Simulation summary

Crystal  Space group  System  Functional  Result
TiGe₃O₈  P3m1  -  PET-MAD-S 1.6 (machine-learned potential)  volume per atom 21.5 Å³ per atom
Sn₃SiS₈  -  Sb_Sn (site 2 of 2) in a sheet, 1/6 substitution  GGA-PBEsol  workfunction 5.73 eV
SnCdTe2  R-3m  neutral Te vacancy, 28-atom cell  GGA-PBEsol  average displacement of first-nearest-neighbor atoms away from the defect site -0.098 angstrom; greatest distance moved by any host atom 0.347 angstrom
Hg₂SiO₄  Fddd  -  PBE+D3(BJ)  volume per atom 14.6 Å³ per atom